{"formula": "c-BN", "case": "(O_N + V_B) complex, charge 0, spin 1, about C3v symmetry, nucleus: N with 4 B at 1.56 to 1.58 Å, 2.46 Å from the atom with the most spin, mean of 3 alike", "xc": "PBEsol on HSE06 geometries", "¹⁴N isotropic hyperfine coupling constant [MHz]": 2.57, "¹⁴N dipolar HFCC A_dip (A∥ = A_iso + 2A_dip) [MHz]": 1.14, "¹⁴N nuclear quadrupole coupling constant [MHz]": 0.14, "Voronoi spin population of the atom [electrons]": 0.036}
{"formula": "wurtzite AlN", "sg": "P63mc", "case": "Ir on Al's site, charge -2, spin 1, about C3v symmetry, nucleus: N with 3 Al at 1.84 Å and 1 Ir at 2.03 Å, 2.03 Å from the atom with the most spin", "xc": "PBEsol on HSE06 geometries", "¹⁴N isotropic hyperfine coupling constant [MHz]": 0.36, "¹⁴N dipolar HFCC A_dip (A∥ = A_iso + 2A_dip) [MHz]": -1.86, "¹⁴N nuclear quadrupole coupling constant [MHz]": 1.38, "Voronoi spin population of the atom [electrons]": 0.147}
{"formula": "wurtzite GaN", "sg": "#186", "case": "(Ca_Ga + Cd_Ga) complex, charge +1, spin 3/2, about C1 symmetry, nucleus: N with 2 Ga at 1.91 Å, 1 Cd at 2.16 Å and 1 Ca at 2.25 Å, 3.83 Å from the atom with the most spin", "xc": "r2SCAN on HSE06 geometries", "remark": "a state with opposed spins is lower; the ground state is unsure; in a test radical the isotropic part was over 25% off the all-electron value", "¹⁴N isotropic hyperfine coupling constant [MHz]": 13.0, "¹⁴N dipolar HFCC A_dip (A∥ = A_iso + 2A_dip) [MHz]": 9.18}